Calculated properties

1. ordered Zn2Ge0.75Si0.25O4 (space group #3), H(i) defect: the study of a defect in DD-RSH-CAM (with r2SCAN's lattice and size correction) E_A − E_VBM of the defect (DD-RSH-CAM) 4.84 eV, DD-RSH-CAM energy separation between the deepest defect level and the nearer of the VBM and CBM 0.61 eV, depth of the hydrogen interstitial donor level below the conduction band edge, from DD-RSH-CAM 0.61 eV, DD-RSH-CAM defect formation energy of the +1 hydrogen interstitial at the valence band edge (relative to gaseous H2) -2.47 eV